{"compound": "Ba2CuZnO4", "space_group": "P4/mmm", "system": "substitutional gallium on the zinc site, 1 out of 4", "method": "hybrid DFT (HSE06)", "remark": "doubtful", "substitution energy [eV]": 0.5}
{"compound": "purple plague (AuAl2)", "space_group": "Fm-3m", "system": "substitutional tin on the gold site, 1 out of 16", "method": "DFT (r2SCAN)", "remark": "doubtful", "substitution energy [eV]": 1.7}
{"compound": "Ga8Te4SeS3", "space_group": "Pm", "system": "substitutional bromine on the tellurium site (site 4 of 4), 1 out of 8", "method": "PET-OMat-S (machine-learned potential)", "remark": "doubtful: it includes the strain energy of another functional's geometry", "substitution energy [eV]": 0.0}
{"compound": "HfTa2N", "space_group": "P4/nmm", "system": "substitutional tin on the hafnium site, 1 out of 8", "method": "hybrid DFT (HSE06)", "substitution energy [eV]": 5.4}
{"compound": "Ti3NbRu3Co", "space_group": "Amm2", "system": "substitutional manganese on the cobalt site, 1 out of 4", "method": "DFT-PBEsol", "substitution energy [eV]": -0.3}
{"compound": "Hf2CoNiSi2", "space_group": "R3m", "system": "substitutional antimony on the silicon site (next to 3 Co and 1 Ni), 1 out of 8", "method": "DFT-PBEsol", "substitution energy [eV]": -0.2}
{"compound": "L21 FeCo2Ge", "system": "substitutional aluminum on the germanium site, 1 out of 8", "method": "DFT (r2SCAN)", "substitution energy [eV]": -1.0}
{"compound": "Cd2HgSe3", "space_group": "Imm2", "system": "substitutional arsenic on the mercury site, 1 out of 5", "method": "rev-vdW-DF2", "remark": "doubtful: it includes the strain energy of another functional's geometry", "substitution energy [eV]": 1.5}
{"compound": "beta-Mn-type Mo3Al2C", "system": "substitutional copper on the molybdenum site, 1 out of 12", "method": "r2SCAN+D3(BJ)-ATM", "substitution energy [eV]": 0.9}
{"compound": "TaN", "space_group": "I41md", "system": "substitutional oxygen on the nitrogen site, 1 out of 18", "method": "SevenNet-0 (machine-learned potential)", "substitution energy [eV]": -0.5}
{"compound": "ScInSe2", "space_group": "R3m", "system": "substitutional phosphorus on the selenium site (site 2 of 2), 1 out of 14", "method": "DFT-PBEsol", "substitution energy [eV]": 1.4}
{"compound": "MgNbPd6", "space_group": "P4/mmm", "system": "substitutional molybdenum on the niobium site, 1 out of 4", "method": "DFT (r2SCAN)", "substitution energy [eV]": 1.8}
{"compound": "fergusonite YTaO4", "space_group": "C2/c", "system": "substitutional palladium on the tantalum site, 1 out of 4", "method": "hybrid DFT (HSE06)", "substitution energy [eV]": 12.1}
{"compound": "Ti2Mo5", "space_group": "R-3m", "system": "substitutional lead on the molybdenum site (site 2 of 3), 1 out of 20", "method": "r2SCAN+rVV10+SOC", "substitution energy [eV]": 1.6}
{"compound": "SrAlGeH", "space_group": "P3m1", "system": "substitutional mercury on the aluminum site, 1 out of 18", "method": "DFT-PBEsol", "remark": "doubtful: it includes the strain energy of another functional's geometry", "substitution energy [eV]": 0.7}
{"compound": "TiCo4Au", "space_group": "F-43m", "system": "substitutional vanadium on the titanium site, 1 out of 4", "method": "optB86b-vdW", "remark": "doubtful: it includes the strain energy of another functional's geometry", "substitution energy [eV]": 1.2}